r2SCAN ΔSCF gives an In atom (with a share of the trapped electrons; neighbours O at 2.09, 2.11, 2.23 and 2.39 Å; nearest metal In at 2.87 Å; 3.2 Å from the defect) at interstitial H (charge -1; as a hydroxyl; nearest metals Ga at 2.3 Å, Zn at 2.6 Å, In at 2.8 Å, In at 2.8 Å and Zn at 2.9 Å) in amorphous InGaZnO4 of low density (5.53 g/cm³) (remark: not checked against measurements; a learned potential made the glass; it may ionize in a larger cell; metals trap two of the electrons, and in HSE06 such forms are almost never as stable as charge +1; includes a lasting rearrangement of the glass; without the cell's charged background, about 0.2 eV higher per unit of positive charge) a XPS chemical shift ΔEb of the In 3d level relative to its mean in the defect-free film of -0.56 eV.
r²SCAN gives an O atom (neighbours Ga at 1.79 Å (which has 3 O), Zn at 1.89 Å (4 O), Zn at 1.91 Å (5 O); 2.78 Å from the defect) at an O vacancy (charge +1; the missing O was bonded to 2 Ga and 1 Zn; nearest metals Ga at 1.7 Å, Ga at 1.9 Å, Zn at 2.6 Å, Zn at 2.8 Å and Ga at 3.3 Å) in amorphous GaZnO_x (Ga/Zn = 1/1) (remark: not checked against measurements; a learned potential made the glass; it may ionize in a larger cell; this form is never the stable one in HSE06) a one-third of the trace of the ¹⁷O hyperfine tensor of -44.9 MHz, a principal ¹⁷O HFCC (smallest in magnitude) of -35.4 MHz, a principal value of A(¹⁷O) with the second-largest magnitude of -35.7 MHz and a principal ¹⁷O hyperfine coupling constant of largest magnitude of -63.5 MHz.
DD-RSH-CAM gives a potassium atom occupying an indium lattice site in zinc-blende InP (F-43m) (remark: a further charge may be stable) a highest stable charge q of 0.00 e and a minimum stable charge state of -2 e.
r2SCAN on r2SCAN+rVV10 geometries gives an F atom (bonded to Ti of the surface; one of 2 alike) of reacted SF6 (split into F4S (with no bond to the surface) and 2 × F (on Ti)) on TiN(111), with a full layer of O in the places of the next N, and H on one O in three (coverage 1.08 per nm²) (remark: an idealized termination; other products may be lower) a ground-state Bader charge of F of -0.66 e, a F Bader charge (core-hole state, incl. hole charge) of 0.01 e and an adsorbate Bader electron gain in the core-hole state (overstates charge transfer) of 0.45.
GGA-PBEsol gives a silver-vacancy complex in bcc Mo (in the lowest form on its migration path) (remark: this method missed its lab check) an algebraically smallest eigenvalue of Pij, the elastic dipole tensor (positive if the crystal expands) of -11.9 eV, a P2, elastic dipole tensor eigenvalue with P1 ≤ P2 ≤ P3 (positive for expansion) of -7.7 eV and a largest eigenvalue of the defect force-dipole tensor (positive when the defect expands the lattice) of -7.7 eV.
PBE0-D3(BJ) gives the gas-phase reaction B(NEt2)3 → B(NHEt)(NEt2)2 + C2H4 (remark: not checked against measurements) a heat of reaction at 298 K (ΔH, negative if exothermic) of 84.5 kJ/mol and an entropy of reaction at 298 K and 1 bar of 185 J/(mol K).
r2SCAN+rVV10 predicts that the reaction Si-CH3 + H2 → Si-H + CH4 of one molecule with one Si-CH3 bond in amorphous SiCN:H dielectric whose H atomic fraction is 39% (represented by Si36N22C28H54) (at one 1.87 Å bond picked as typical, with the attacked Si bonded to 2 N and 2 C, and the leaving C to 3 H and 1 Si at angles of 107°, 111° and 115° to the bond) (remark: barely checked against measurements; the glass is a bond-switching model; other bonds change too; probably about 0.2 eV too low, to judge by coupled cluster on molecules) has an energy of the activated complex relative to the free gas and the bare glass of 2.81 eV and an activation energy Ea from the lowest-energy pre-reaction state at the bond of 2.90 eV.
optB88-vdW//rev-vdW-DF2 gives adsorbed BH on Ru(10-15) (remark: the same calculation in rev-vdW-DF2 missed its lab check) an E_form using BH3 gas and H2 gas as references of -2.02 eV.